Simulation summary

Compound; Symmetry; Theory; Result
AuCl; #138; r2SCAN+rVV10; "average Bader charge of Au 0.33 e; average Bader charge of Cl -0.33 e"
Ta5WAs2; Immm; r²SCAN; "average Bader charge of Ta 0.71 e; average Bader charge of W -0.82 e; average Bader charge of As -1.35 e"
Ba3BiIr2O9; C2/c; r²SCAN; "average Bader charge of Ba 1.61 e; average Bader charge of Bi 2.03 e; average Bader charge of Ir 1.79 e; average Bader charge of O -1.16 e"
TiSb3(PO4)6; #146; r2SCAN+U; "average Bader charge of Ti 2.53 e; average Bader charge of Sb 3.10 e; average Bader charge of P 3.91 e; average Bader charge of O -1.47 e"
LiZnRhF6; #102; r²SCAN; "average Bader charge of Li 0.92 e; average Bader charge of Zn 1.54 e; average Bader charge of Rh 1.69 e; average Bader charge of F -0.69 e"
GdLuCu2O2Te2; #99; r²SCAN; "average Bader charge of Gd 2.03 e; average Bader charge of Lu 2.12 e; average Bader charge of Cu 0.24 e; average Bader charge of O -1.40 e; average Bader charge of Te -0.91 e"
C10H6F4I2N2S; #2; r2SCAN+rVV10; "average Bader charge of C 0.41 e; average Bader charge of H 0.16 e; average Bader charge of N -1.32 e; average Bader charge of S -0.12 e; average Bader charge of I 0.23 e; average Bader charge of F -0.68 e"
MgAgGa3; #11; r²SCAN; "average Bader charge of Mg 1.57 e; average Bader charge of Ag -0.74 e; average Bader charge of Ga -0.28 e"
Hf4CO; P21/c; r²SCAN; "average Bader charge of Hf 0.97 e; average Bader charge of C -2.38 e; average Bader charge of O -1.51 e"
ScIrPtSn; #216; r²SCAN; "average Bader charge of Sc 1.65 e; average Bader charge of Ir -1.29 e; average Bader charge of Pt -1.13 e; average Bader charge of Sn 0.77 e"
Ba6RhN2Cl3; C2/m; r2SCAN+rVV10; "average Bader charge of Ba 1.30 e; average Bader charge of Rh -1.52 e; average Bader charge of N -1.85 e; average Bader charge of Cl -0.86 e"
Rb2TlMg2Br7; #139; r2SCAN+rVV10; "average Bader charge of Rb 0.86 e; average Bader charge of Tl 0.77 e; average Bader charge of Mg 1.72 e; average Bader charge of Br -0.85 e"
LiMoO2; #166; r2SCAN+U; "average Bader charge of Li 0.91 e; average Bader charge of Mo 1.84 e; average Bader charge of O -1.38 e"
K3In5Se8; P422; r2SCAN+rVV10; "average Bader charge of K 0.80 e; average Bader charge of In 1.02 e; average Bader charge of Se -0.94 e"
NbZnGa2; #123; r²SCAN; "average Bader charge of Nb 0.73 e; average Bader charge of Zn -0.14 e; average Bader charge of Ga -0.29 e"
Ba2AuS3; #71; r2SCAN+rVV10; "average Bader charge of Ba 1.48 e; average Bader charge of Au 0.19 e; average Bader charge of S -1.05 e"